Computed values

We ran LDA on K2SrPb2Se4 (C2/m) (remark: doubtful) and found that its mh* (harmonic average over directions) is 1.000 m0. When BaCu2HfTe4 (I222) is calculated with BLYP, the mh* (harmonic average over directions) is 0.569 m0.